model 2 of an amorphous SiO<sub>2</sub> film on amorphous InGaZnO<sub>4</sub>, O atom (bonded to 1 Si at 1.60 Å and 1 In at 2.15 Å with an angle of 130°; 4.0 Å from the defect's centre; 0.5 Å into the amorphous SiO2 from the interface) at an O vacancy with 2 N in place of 2 O beside it (charge 0; 1.3 Å into the amorphous InGaZnO4 from the interface) in a stack; HSE06 ΔSCF (remark: atoms' shifts narrowly missed their lab check; one small model of the interface; includes a wider rearrangement of the stack; atoms move off their sites; includes this model's interface dipole); O 1s binding energy shift relative to the average inside the defect-free amorphous InGaZnO<sub>4</sub> 0.77 eV
a-InGaZnO<sub>4</sub> (cooling rate 270 K/ps), O atom (of a hydroxyl; neighbours Zn at 2.04 Å (which has 4 O), In at 2.15 Å (5 O), In at 2.28 Å (4 O); H at 1.005 Å; 1.01 Å from the defect) at interstitial H (charge -1; as a hydroxyl; nearest metals In at 2.4 Å, In at 2.6 Å, Zn at 2.6 Å, Zn at 2.8 Å and Ga at 2.9 Å); LAK ΔSCF on r2SCAN geometries (remark: a learned potential made the glass; it may ionize in a larger cell; metals trap two of the electrons, and in HSE06 such forms are almost never as stable as charge +1; includes a lasting rearrangement of the glass; without the cell's charged background, about 0.2 eV higher per unit of positive charge); oxygen 1s core-level binding energy minus its mean value in the film without defects 0.96 eV
Al<sub>2</sub>O<sub>3</sub>/4H-SiC(0001) interface, O atom (bonded to 1 C at 1.44 Å and 1 Al at 1.75 Å with an angle of 138°; 2.4 Å from the defect's centre; 0.5 Å into the amorphous Al2O3 from the interface at the C face (000-1) of 4H-SiC) at an O vacancy (charge -1; spin moment 1 μB; 1.8 Å into the amorphous Al2O3 from the interface at the C face (000-1) of 4H-SiC) in a stack; r2SCAN ΔSCF on HSE06 geometries (remark: atoms' shifts narrowly missed their lab check; one small model of the interface; the mean of any spin-split line); defect-induced shift in the O 1s binding energy of the same atom -0.33 eV
Ir(111)-(2×2) with 0.25 ML of O in fcc sites, O atom (bonded to C; one of 2 alike) of intact adsorbed CoCp(CO)2, 0.98 nm⁻² coverage; PBEsol ΔSCF on r2SCAN+rVV10 geometries (remark: not checked against measurements; at best metastable, as a reacted form is lower; a bond of the surface opens); ΔE<sub>B</sub>(O 1s) + Φ(adsorbate-free surface), relative to gaseous (C5H5)Co(CO)2, O bonded to C -2.13 eV